Computed values

Within ωB97M-V//r²SCAN+rVV10, the ligand transfer F* + B(CH3)3 → CH3* + BF(CH3)2, which hands CH3 to a top Li atom (originally bonded to 5 F) on LiF (100) (in-plane supercell area: 1.18 nm2) (remark: not checked against measurements; the ligand ends on another atom) is found to have a reaction energy ΔE = E(separated products) − E(separated reactants) of 1.96 eV. Within RPBE//rev-vdW-DF2, the on-surface step C6H6* → CHCHCHCHCHCH* at Ir(100) (remark: not checked against measurements) is found to have a reaction energy for separately adsorbed reactants and products of 0.31 eV. Within rev-vdW-DF2, the surface reaction Hf(NH)I3_ads → HfI3_ads + NH_ads at the Hf/N-terminated (100) surface of HfN (remark: this method puts whole depositions too far uphill) is found to have a reaction energy for separately adsorbed reactants and products of 2.25 eV. Within rev-vdW-DF2//r²SCAN+rVV10, the reaction O-SiH(NMe2)2* + H2O → O-SiH(NMe2)(OH)* + HNMe2 (co-reactant's ligand exchange; following O-H* + SiH(NMe2)3 → O-SiH(NMe2)2* + HNMe2; the grafted Si is bonded to one O of the surface) on hydroxylated monoclinic HfO2 (-111) with terminal and bridging OH densities of 2.3 and 2.3 nm⁻² respectively (computational cell spanning 1.31 nm^2) (remark: not checked against measurements; the by-product is still bonded) is found to have an energy of the adsorbed products relative to the separated reactants, prior to desorption of -0.74 eV. Within r²SCAN+rVV10//rev-vdW-DF2, CHCCHCC(ads) → CHCC(ads) + CHC(ads) on IrAl(110) (Al/Ir termination, Al precoverage 15.6 nm⁻²) (periodic surface cell of 1.02 square nanometres) (remark: not checked against measurements; the surface itself rearranges; the products may have a lower form, or attract) is found to have a reaction energy for separately adsorbed reactants and products of 1.22 eV. Within RPBE//rev-vdW-DF2, the reaction CHCNH* → CHCN* + H* on Al/Cu-terminated θ-CuAl2(101) (remark: not checked against measurements) is found to have a reaction energy for separately adsorbed reactants and products of -0.50 eV. The ligand transfer F* + BCl3 → Cl* + BFCl2, which hands Cl to a top In atom (originally bonded to 6 F; already with 2 Cl in place of as many F) on InF3 (01-12) (in-plane supercell area: 1.17 nm2) was studied in rev-vdW-DF2//r²SCAN+rVV10 (remark: not checked against measurements; other bonds change too), where its ΔE_rxn (separated reactants → adsorbed products, before desorption) equals -1.09 eV. Within rev-vdW-DF2//r²SCAN+rVV10, the etch step (*O)2(*SiCl)SiCl → the surface without it + SiCl2(g) (SiCl2 leaving, with its neighbour's Cl; O inserted in two of its back bonds) on Si(100)-(2×1), with one Cl on each dimer atom (1.18 nm² cell) (remark: r2SCAN+rVV10 missed its lab check on desorption; for the first to leave a perfect terrace; other bonds change too) is found to have a reaction energy to separated products of 3.03 eV. Within rev-vdW-DF2, the dissociation of adsorbed SiHI3 into adsorbed SiI3 and H on the Co/Si-terminated CoSi2(110) surface (remark: not checked against measurements) is found to have a reaction energy for separately adsorbed reactants and products of -1.06 eV. Within RPBE//rev-vdW-DF2, the reaction NiCl2* → NiCl* + Cl* on Ni-terminated δ-Ni2Si(100) (axes b < a < c) precovered with 5.7 Cl per nm² (periodic surface cell of 1.05 square nanometres) (remark: this method puts whole depositions too far uphill; an adsorbed state may be short-lived; it may split as it lands) is found to have a reaction energy for separately adsorbed reactants and products of -0.18 eV. Within ωB97M-V//r²SCAN+rVV10 with a CCSD(T) cluster correction, the etch step (*N)SiF3 + HF(g) → *NH + SiF4(g) (HF breaking the last Si-N back bond; once the site has reacted with 2 HF; the site also has a dative bond) on NH2/NH-terminated β-Si3N4(0001) (6.0 and 6.0 nm⁻², respectively) (in-plane supercell area: 1.50 nm2) (remark: not checked against measurements; other bonds change too; the by-product is still bonded; the reference surface relaxed to a lower form) is found to have a ΔE_rxn (separated reactants → adsorbed products, before desorption) of -1.34 eV and a reaction energy of the product desorption step of 0.65 eV. the reaction CH3CH2I* → C2H5* + I* on Ru(0001) precovered with 2.9 PF3 per nm² (1.02 nm² cell) was studied in RPBE//rev-vdW-DF2 (remark: not checked against measurements), where its reaction energy for separately adsorbed reactants and products equals -1.20 eV.